## Ti (single atom) / free-standing pristine 1L 1T-PtS2
HSE06+rVV10 on r2SCAN+rVV10 geometries results
remark: the same calculation in r2SCAN+rVV10 missed its lab check; may not be converged
saddle-point energy for permeation relative to the free atom: -3.26 eV

## Cd (single atom) / free-standing pristine 1L 1T-HfSe2
rev-vdW-DF2 on r2SCAN+rVV10 geometries results
remark: the same calculation in r2SCAN+rVV10 missed its lab check; may not be converged
saddle-point energy for permeation relative to the free atom: 3.40 eV

## single Mn atom on freestanding 1T-TiS2 monolayer with one S vacancy in the top S layer
RPBE on r2SCAN+rVV10 geometries results
remark: the same calculation in r2SCAN+rVV10 missed its lab check
saddle-point energy for permeation relative to the free atom: -0.97 eV
energy relative to an adatom on the pristine sheet at the transition state for passing through: 2.05 eV

## Cs (single atom) / free-standing pristine 1L 1T-HfS2
rev-vdW-DF2 on r2SCAN+rVV10 geometries results
remark: the same calculation in r2SCAN+rVV10 missed its lab check; may not be converged
saddle-point energy for permeation relative to the free atom: 5.09 eV

## one Nb atom on free-standing graphene with a divacancy whose 4 rim atoms are replaced by O
HSE06+rVV10 on r2SCAN+rVV10 geometries results
remark: the same calculation in r2SCAN+rVV10 missed its lab check
saddle-point energy for permeation relative to the free atom: -2.78 eV
energy relative to an adatom on the pristine sheet at the transition state for passing through: -1.58 eV

## one Cr atom on free-standing monolayer 1H-MoS2 with O in place of both S atoms of one column
RPBE on r2SCAN+rVV10 geometries results
remark: the same calculation in r2SCAN+rVV10 missed its lab check; the path crosses beside the opening
saddle-point energy for permeation relative to the free atom: 1.54 eV
energy relative to an adatom on the pristine sheet at the transition state for passing through: 2.37 eV

## isolated Nb atom on a suspended pristine 1H-MoSe2 monolayer
RPBE on r2SCAN+rVV10 geometries results
remark: the same calculation in r2SCAN+rVV10 missed its lab check
saddle-point energy for permeation relative to the free atom: -1.14 eV

## one W atom on free-standing graphene with a six-atom hole (one ring) whose 6 rim atoms each carry one H
HSE06+rVV10 on r2SCAN+rVV10 geometries results
remark: the same calculation in r2SCAN+rVV10 missed its lab check
saddle-point energy for permeation relative to the free atom: -0.51 eV
energy relative to an adatom on the pristine sheet at the transition state for passing through: 0.04 eV

## one calcium atom on an unsupported 1H-MoS2 monolayer with two neighbouring sulfur vacancies on the upper side
RPBE on r2SCAN+rVV10 geometries results
remark: the same calculation in r2SCAN+rVV10 missed its lab check
saddle-point energy for permeation relative to the free atom: 2.94 eV
energy relative to an adatom on the pristine sheet at the transition state for passing through: 3.69 eV

## individual Cu atom on free-standing graphene with a pore-6 defect (six atoms of one ring removed), its 6 edge atoms each decorated with a single F
r2SCAN+rVV10 results
remark: this method missed its lab check
saddle-point energy for permeation relative to the free atom: 0.21 eV
transition-state energy for passing through the sheet, relative to bulk Cu: 4.35 eV
energy relative to an adatom on the pristine sheet at the transition state for passing through: 0.84 eV

## one copper atom on an unsupported 1T-PtSe2 monolayer with two selenium vacancies, one on each side, at the closest possible distance
rev-vdW-DF2 on r2SCAN+rVV10 geometries results
remark: the same calculation in r2SCAN+rVV10 missed its lab check; may not be converged
saddle-point energy for permeation relative to the free atom: -2.49 eV
energy relative to an adatom on the pristine sheet at the transition state for passing through: -0.75 eV

## one Pb atom on free-standing monolayer h-BN with a four-atom hole (one B and its three neighbours)
rev-vdW-DF2 on r2SCAN+rVV10 geometries results
remark: the same calculation in r2SCAN+rVV10 missed its lab check; the path didn't fully converge
saddle-point energy for permeation relative to the free atom: 2.05 eV
energy relative to an adatom on the pristine sheet at the transition state for passing through: 2.53 eV